Simulation summary

Calculations on w-BN (space group P63mc) (-1% uniaxial strain along [11-20]) with GW (G₀W₀@PBE) yield a theoretical band gap of 6.63 eV. As measured, unstrained BN (phase not stated) has a band gap of 6.4 eV (300 K, indirect).

With HSE06@PBE, we obtain for silica (space group P1) a theoretical band gap of 7.49 eV. As measured, SiO2 (quartz, P3121) has a band gap of 9.0 eV (approximate).

With GW (G₀W₀@LDA), we obtain for NaCl-type strontium oxide (at 5 GPa) a theoretical band gap of 5.35 eV. Measurements on SrO (Fm-3m) at ambient pressure find a band gap of 5.8 eV.

With DFT (PBEsol), we obtain for YAu2Tl (space group Fm-3m) a theoretical band gap of 0.00 eV.